{"compound": "2H-MoSe2 (P63/mmc) containing 2.0×10²¹ cm⁻³ substitutional P_Se defects (6.25% of Se sites)", "system": "neutral dopants periodically arranged in the layered bulk, cell fixed to the undoped r2SCAN+rVV10 one, spin-orbit interaction omitted", "method": "LAK on r2SCAN+rVV10 geometries", "remark": "not checked against measurements", "EV − EF (undoped host with the same number of holes in jellium) [eV]": 0.471}
{"compound": "4H-SiC (P63mc) with B on 0.781% of the Si sites (3.8×10²⁰ cm⁻³)", "system": "periodic array of neutral dopants, site beside 4 C (hexagonal), at the undoped r2SCAN lattice, site symmetry 3m, no spin-orbit coupling", "method": "LAK on r2SCAN geometries", "remark": "not checked against measurements; another form is close in energy, and other methods may prefer it", "E_VBM − EF [eV]": 0.078, "CBM position above EF [eV]": 3.028}
{"compound": "beryllium-doped InP (F-43m) with a dopant concentration of 3.1×10²⁰ atoms/cm³ (1.56% of the indium replaced)", "system": "regular array of uncharged dopant atoms, r2SCAN+rVV10-optimized cell of the undoped host, spin-orbit effects omitted", "method": "LAK on r2SCAN geometries", "remark": "not checked against measurements", "E_VBM − EF [eV]": 0.103, "CBM position above EF [eV]": 1.697}
{"compound": "Si3Ge (P-4m2) at a substitutional Al doping level of 1.5×10²¹/cm³ (4.17% of Si positions)", "system": "ordered alloy, periodic array of neutral dopants, site beside 2 Si and 2 Ge, at the undoped r2SCAN lattice, site symmetry mm2, no spin-orbit coupling", "method": "TASK on r2SCAN geometries", "remark": "not checked against measurements; another form is close in energy, and other methods may prefer it", "EV − EF (undoped host with the same number of holes in jellium) [eV]": 0.478}
{"compound": "2H-stacked MoTe2 (P63/mmc) in which arsenic substitutes for 2.08% of the tellurium atoms (impurity density 5.4×10²⁰ cm⁻³)", "system": "neutral dopants periodically arranged in the layered bulk, cell fixed to the undoped r2SCAN+rVV10 one, spin-orbit interaction omitted", "method": "TASK on r2SCAN+rVV10 geometries", "remark": "not checked against measurements; the sampled k-points may miss some valleys", "EV − EF (undoped host with the same number of holes in jellium) [eV]": 0.131}
{"compound": "SiGe:In (F-43m, [In] = 1.5×10²¹ cm⁻³, 6.25% of the Si sublattice)", "system": "periodically doped ordered alloy, neutral impurities, r2SCAN cell parameters from before doping, excluding SOC", "method": "TASK on r2SCAN geometries", "remark": "not checked against measurements", "EV − EF (undoped host with the same number of holes in jellium) [eV]": 0.499}
{"compound": "magnesium-doped InP (F-43m) with a dopant concentration of 6.1×10²⁰ atoms/cm³ (3.12% of the indium replaced)", "system": "regular array of uncharged dopant atoms, r2SCAN+rVV10-optimized cell of the undoped host, spin-orbit effects omitted", "method": "LAK on r2SCAN geometries", "remark": "not checked against measurements", "EV − EF (undoped host with the same number of holes in jellium) [eV]": 0.165}
{"compound": "2H-MoS2 (P63/mmc) containing 2.3×10²¹ cm⁻³ substitutional P_S defects (6.25% of S sites)", "system": "neutral dopants periodically arranged in the layered bulk, cell fixed to the undoped r2SCAN+rVV10 one, spin-orbit interaction omitted", "method": "HSE06 on r2SCAN+rVV10 geometries", "remark": "not checked against measurements", "E_VBM − EF (pristine host, rigid bands, equal hole concentration) [eV]": 0.717, "electronic density of states at EF from the undoped band structure, held rigid with the same number of valence band holes [per eV per cm³]": 9.9e+21}
{"compound": "zinc-blende SiC (3C, F-43m) with 3.7% Al substitution on the Si sublattice (1.8×10²¹ dopants/cm³)", "system": "periodic dopants in the neutral charge state, lattice vectors of the r2SCAN-relaxed undoped host, spin-orbit effects omitted", "method": "HSE06 on r2SCAN geometries", "remark": "not checked against measurements", "EV − EF (undoped host with the same number of holes in jellium) [eV]": 0.214}
{"compound": "gallium-doped SiGe (F-43m) with a dopant concentration of 2.2×10²⁰ atoms/cm³ (0.926% of the silicon replaced)", "system": "periodically doped ordered alloy, neutral impurities, r2SCAN cell parameters from before doping, excluding SOC", "method": "TASK on r2SCAN geometries", "remark": "not checked against measurements", "E_VBM − EF (pristine host, rigid bands, equal hole concentration) [eV]": 0.153, "electronic density of states at EF from the undoped band structure, held rigid with the same number of valence band holes [per eV per cm³]": 2.2e+21}
{"compound": "magnesium-doped InP (F-43m) with a dopant concentration of 7.3×10²⁰ atoms/cm³ (3.7% of the indium replaced)", "system": "regular array of uncharged dopant atoms, r2SCAN+rVV10-optimized cell of the undoped host, spin-orbit effects omitted", "method": "TASK on r2SCAN geometries", "remark": "not checked against measurements", "E_VBM − EF [eV]": 0.193, "CBM position above EF [eV]": 2.051}
{"compound": "hexagonal GaN (P63mc) in which Zn substitutes for 1.39% of the Ga (dopant concentration 6.1×10²⁰ cm⁻³)", "system": "periodic dopants in the neutral charge state, lattice vectors of the r2SCAN-relaxed undoped host, spin-orbit effects omitted", "method": "LAK on r2SCAN geometries", "remark": "not checked against measurements", "E_VBM − EF (pristine host, rigid bands, equal hole concentration) [eV]": 0.103, "electronic density of states at EF from the undoped band structure, held rigid with the same number of valence band holes [per eV per cm³]": 9.6e+21}
{"compound": "2H-stacked WSe2 (P63/mmc) in which tantalum substitutes for 4.17% of the tungsten atoms (impurity density 6.7×10²⁰ cm⁻³)", "system": "neutral dopants periodically arranged in the layered bulk, cell fixed to the undoped r2SCAN+rVV10 one, spin-orbit interaction omitted", "method": "TASK on r2SCAN+rVV10 geometries", "remark": "not checked against measurements; the sampled k-points may miss some valleys", "E_VBM − EF [eV]": 0.262, "CBM position above EF [eV]": 1.611}
{"compound": "Ga-doped 4H-SiC (P6₃mc, 1.3×10²¹ cm⁻³, 2.78% of Si sites substituted)", "system": "charge-neutral periodic doping, hexagonal site bonded to 4 carbon atoms, cell fixed to the undoped r2SCAN lattice, dopant site symmetry 3m, no spin-orbit interaction", "method": "r²SCAN", "remark": "not checked against measurements; another form is close in energy, and other methods may prefer it", "E_VBM − EF [eV]": 0.164, "CBM position above EF [eV]": 2.708}
{"compound": "zinc-blende SiC (3C, F-43m) with 3.7% Ga substitution on the Si sublattice (1.8×10²¹ dopants/cm³)", "system": "periodic dopants in the neutral charge state, lattice vectors of the r2SCAN-relaxed undoped host, spin-orbit effects omitted", "method": "TASK on r2SCAN geometries", "remark": "not checked against measurements; the Fermi level is uncertain", "E_VBM − EF [eV]": 0.200, "CBM position above EF [eV]": 2.109}
{"compound": "2H-stacked MoS2 (P63/mmc) in which niobium substitutes for 4.17% of the molybdenum atoms (impurity density 7.7×10²⁰ cm⁻³)", "system": "neutral dopants periodically arranged in the layered bulk, cell fixed to the undoped r2SCAN+rVV10 one, spin-orbit interaction omitted", "method": "HSE06 on r2SCAN+rVV10 geometries", "remark": "not checked against measurements", "E_VBM − EF [eV]": 0.397, "CBM position above EF [eV]": 1.779}
{"compound": "c-Ge (Fd-3m) at a substitutional Tl doping level of 6.8×10²⁰ cm⁻³ (atomic fraction 1.56%)", "system": "neutral dopants in a periodic supercell, undoped r2SCAN lattice parameters, without SOC, CBM taken at L", "method": "TASK on r2SCAN geometries", "remark": "not checked against measurements", "E_VBM − EF (pristine host, rigid bands, equal hole concentration) [eV]": 0.361, "electronic density of states at EF from the undoped band structure, held rigid with the same number of valence band holes [per eV per cm³]": 3.1e+21}
{"compound": "2H-MoS2 (P63/mmc) containing 2.3×10²¹ cm⁻³ substitutional Ta_Mo defects (12.5% of Mo sites)", "system": "neutral dopants periodically arranged in the layered bulk, cell fixed to the undoped r2SCAN+rVV10 one, spin-orbit interaction omitted", "method": "TASK on r2SCAN+rVV10 geometries", "remark": "not checked against measurements", "E_VBM − EF (pristine host, rigid bands, equal hole concentration) [eV]": 0.741, "electronic density of states at EF from the undoped band structure, held rigid with the same number of valence band holes [per eV per cm³]": 8.1e+21}
{"compound": "2H-stacked MoSe2 (P63/mmc) in which arsenic substitutes for 2.08% of the selenium atoms (impurity density 6.7×10²⁰ cm⁻³)", "system": "neutral dopants periodically arranged in the layered bulk, cell fixed to the undoped r2SCAN+rVV10 one, spin-orbit interaction omitted", "method": "TASK on r2SCAN+rVV10 geometries", "remark": "not checked against measurements; the sampled k-points may miss some valleys", "E_VBM − EF [eV]": 0.277, "CBM position above EF [eV]": 1.435}
{"compound": "2H-stacked WS2 (P63/mmc) in which niobium substitutes for 3.12% of the tungsten atoms (impurity density 5.7×10²⁰ cm⁻³)", "system": "neutral dopants periodically arranged in the layered bulk, cell fixed to the undoped r2SCAN+rVV10 one, spin-orbit interaction omitted", "method": "TASK on r2SCAN+rVV10 geometries", "remark": "not checked against measurements", "E_VBM − EF (pristine host, rigid bands, equal hole concentration) [eV]": 0.371, "electronic density of states at EF from the undoped band structure, held rigid with the same number of valence band holes [per eV per cm³]": 2.5e+21}
{"compound": "SiGe:Al (F-43m, [Al] = 1.5×10²¹ cm⁻³, 6.25% of the Si sublattice)", "system": "periodically doped ordered alloy, neutral impurities, r2SCAN cell parameters from before doping, excluding SOC", "method": "LAK on r2SCAN geometries", "remark": "not checked against measurements", "EV − EF (undoped host with the same number of holes in jellium) [eV]": 0.440}
{"compound": "2H-stacked MoS2 (P63/mmc) in which vanadium substitutes for 2% of the molybdenum atoms (impurity density 3.7×10²⁰ cm⁻³)", "system": "neutral dopants periodically arranged in the layered bulk, cell fixed to the undoped r2SCAN+rVV10 one, spin-orbit interaction omitted", "method": "LAK on r2SCAN+rVV10 geometries", "remark": "not checked against measurements", "EV − EF (undoped host with the same number of holes in jellium) [eV]": 0.243}
{"compound": "c-Si (Fd-3m) at a substitutional In doping level of 2.3×10²⁰ cm⁻³ (atomic fraction 0.463%)", "system": "periodic dopants in the neutral charge state, lattice vectors of the r2SCAN-relaxed undoped host, spin-orbit effects omitted", "method": "LAK on r2SCAN geometries", "remark": "not checked against measurements", "EV − EF (undoped host with the same number of holes in jellium) [eV]": 0.117}
{"compound": "F-43m 3C-SiC with 1.56% Al occupancy of the Si site (7.6×10²⁰ cm⁻³)", "system": "periodic dopants in the neutral charge state, lattice vectors of the r2SCAN-relaxed undoped host, spin-orbit effects omitted", "method": "LAK on r2SCAN geometries", "remark": "not checked against measurements", "E_VBM − EF [eV]": 0.089, "CBM position above EF [eV]": 2.188}